DFT results

Crystal, Space group, Theory, Elastic Debye temperature [K], lab value
rock-salt silicon carbide, -, PET-OMat-S (machine-learned potential), 1260, "SiC (3C, F-43m): Debye temperature 1200 K (quoted as acoustic-phonon Debye temperature, approximate)"
OsSeTe, #31, r2SCAN, 350.8, -
Sc2InAlN4, P2/m, PBEsol, 724.6, -
FePd3, #59, MEAM (force field), 284.3, -
wurtzite AlP, P63mc, PBE, 535.2, AlP (F-43m): Debye temperature 687 K (300 K)
GeHfSi, #43, optB88-vdW, 390.1, -
AsGa4P2Sb, #8, PET-MAD-S 1.6 (machine-learned potential), 335.8, -
zinc metastannate (ZnSnO3), #155, LDA+U, 452.1, -
PtAu, R-3m, r2SCAN, 202.7, -
CWZr, #156, PBEsol, 340.7, -
SiPb, F-43m, SevenNet-l3i5 (machine-learned potential), 165.9, -
molybdenum (Mo), #229, PBE, 457.2, Debye temperature 460 K (bcc)